Formula & Symmetry & Case & Method & Remark & Formation enthalpy [eV] \\
\hline
LiOH & - & neutral Li vacancy in a sheet, 24-atom cell, from the pure elements & DFT-PBE & - & 4.86 \\
HfNbCN & R3m & neutral antisite carbon on the nitrogen sublattice, 28-atom supercell, referenced to the pure elements & PET-OMAD-S (machine-learned potential) & - & 1.56 \\
ordered Sn$_{0.5}$Si$_{0.5}$S$_2$ & P$\bar{4}$m2 & neutral sulfur vacancy defect (next to 2 Sn), 24-atom supercell, referenced to the pure elements & r2SCAN+rVV10 & - & 1.14 \\
beta-RuP$_4$ & P$\bar{1}$ & neutral antisite ruthenium on the phosphorus sublattice (site 1 of 6), P-rich case, periodic cell with 30 atoms & DFT-PBEsol & - & 5.18 \\
hexagonal CsMgCl3 & P63/mmc & neutral Cl vacancy, 30-atom cell, from the pure elements & DFT-PBE & - & 4.28 \\
MoGeSi & I4mm & neutral germanium vacancy defect, 27-atom supercell, referenced to the pure elements & DFT-PBEsol & - & 2.77 \\
HfSTe & P3m1 & neutral hafnium vacancy defect, 27-atom supercell, referenced to the pure elements & revTPSS & doubtful: it includes the strain energy of another functional's geometry & 4.51 \\
Hf$_2$Ti$_2$CN$_3$ & R$\bar{3}$m & neutral carbon vacancy defect, 32-atom supercell, referenced to the pure elements & DFT-PBEsol & - & 1.19 \\
In$_2$Al$_5$AsSb$_6$ & P1 & neutral indium interstitial, 28-atom supercell, referenced to the pure elements & DFT (LDA) & doubtful: it includes the strain energy of another functional's geometry & 1.92 \\
CdInAlO$_4$ & R3m & neutral indium vacancy defect, 28-atom supercell, referenced to the pure elements & PET-OMat-S+D3(BJ) (machine-learned potential) & - & 8.37 \\
Hg$_2$Sb$_2$Te$_5$ & P$\bar{3}$m1 & neutral tellurium vacancy defect (next to 3 Sb), 36-atom supercell, referenced to the pure elements & PET-MAD-S 1.6 (machine-learned potential) & doubtful: it includes the strain energy of another functional's geometry & 0.89 \\
Cs2FeCdC6N6 & Fm-3m & neutral Cs vacancy, 32-atom cell, from the pure elements & RPBE & doubtful: it includes the strain energy of another functional's geometry & 4.41 \\